According to DFT (PBEsol), a (11-20)-oriented surface of BP (boron phosphide) in #166 (thickness t = 8.1 Å) has an electron affinity of 5.1 eV.
At the DFT (PBEsol) level, a (100)-oriented surface of ordered Hf0.5Ti0.5O2 in #5 (thickness t = 4.8 Å) shows an ionization energy of 8.0 eV.
According to revPBE+D3(BJ), a (110)-oriented surface of cubic aluminum phosphide (thickness t = 7.8 Å) has a calculated smallest direct gap of 1.860 eV. Measurements on bulk AlP (zincblende, F-43m) find a smallest direct gap of 3.63 eV (4 K, optical).
At the r2SCAN meta-GGA level, TiSnSi2O8 in P3m1 (remark: doubtful: the cell and its end members may not have kept one structure) shows an energy of mixing from TiSi3O8 and TiSn3O8 in the P3m1 structure of -5.775 meV/atom.
According to DFT (PBEsol), NiPdSi in #38 has a volume of 13 Å³/atom.
According to DFT (PBEsol), a neutral As-on-Ga antisite in CuAu-ordered Ga2PAs in P-4m2 (32-atom cell, from the pure elements) has a formation energy of 2.2 eV.
According to DFT (PBE), a (101)-oriented surface of ordered Sr0.5Ba0.5H2 in #123 (thickness t = 14.1 Å) has a surface energy of 0.3 J/m2.
At the DFT (PBE) level, orthorhombic zinc silicon nitride in #33 shows a calculated widest gap near the Fermi level of 3.204 eV and a calculated gap between filled and empty levels of 3.204 eV.
At the PET-OMat-S (machine-learned potential) level, a (010)-oriented surface of Ga3AlN3P in #8 (thickness t = 6.7 Å) shows a surface energy of 0.8 J/m2.
At the r2SCAN meta-GGA level, the (11-20) surface of TaNbC2 in P-6m2 (9.2 Å film) shows a surface energy of 2.4 J/m2.
At the DFT (PBE) level, a neutral S vacancy (site 3 of 3) in NbWS3Se in #156 (24-atom cell, chemical potentials of the pure elements) (remark: doubtful: it includes the strain energy of another functional's geometry) shows a formation energy of 3.3 eV.
At the DFT (PBEsol) level, a neutral Ni-on-Co antisite in Fe2CoNi in P4/mmm (32-atom cell) shows a mean outward shift of the defect site's first shell of neighbours of 0.001 Å and a largest shift of a host atom of 0.050 Å.
According to DFT (PBEsol), ordered RbCd4As1.5P1.5 in #10 (remark: doubtful: it includes the strain energy of another functional's geometry) has an energy of mixing from RbCd4As3 and RbCd4P3 in the R-3m structure of 2.935 meV/atom.
According to RPBE, a (0001)-oriented surface of alpha-rhodium(III) oxide (thickness t = 7.0 Å) has an ionization energy of 4.8 eV.
At the r2SCAN+D4 level, a 2D slab of ordered In0.5Ga0.5S0.5Se0.5 in #160 (1-layer slab) (remark: doubtful) shows an electron affinity of 4.3 eV.
At the DFT (PBE) level, TiAl (titanium aluminide) in #12 shows a density of states within about 0.2 eV of the Fermi level of 0.662 states/eV per atom and a mean Fermi velocity of 3.229 10⁵ m/s.
At the WC level, a (111)-oriented surface of TaAg3 in #221 (thickness t = 7.2 Å) (remark: doubtful: it includes the strain energy of another functional's geometry) shows a surface energy of 1.3 J/m2.
According to HSE06 hybrid DFT, Cs2TiF6 (cesium hexafluorotitanate) in #164 has a calculated widest gap near the Fermi level of 7.170 eV and a calculated gap between filled and empty levels of 7.170 eV.
According to MACE-MPA-0 (machine-learned potential), the (010) surface of SnGeSb2Te5 in Cm (12.2 Å film) has a surface energy of 0.1 J/m2.
According to rev-vdW-DF2, a Bi atom occupying a Te lattice site (site 2 of 3) in ordered MoSe0.5Te1.5 in #156 (Bi doping level: 16.7%) (remark: doubtful) has a net spin moment of the cell of 0.125 μB and a largest spin moment on one atom of 0.088 μB.
At the WC level, the (11-20) surface of FeMnSSe in R3m (5.2 Å film) shows a work function of 4.4 eV.
According to MS2, a (11-20)-oriented surface of ε-iron (thickness t = 7.3 Å) (remark: doubtful) has a density of states within about 0.2 eV of the Fermi level of 1.674 states/eV per atom.
According to DFT (PBEsol), a neutral In interstitial in InAlN2 in I-42d (32-atom cell) has a largest shift of a host atom of 1.205 Å.
According to DFT (PBE), a Bi atom occupying a Sr lattice site in PbSrTi2O6 in #99 (substitution level 1/4) (remark: doubtful: the moment doesn't fit the electron count, so bands are partly filled on this k-mesh) has a net spin moment of the cell of 0.555 μB and a largest spin moment on one atom of 0.074 μB.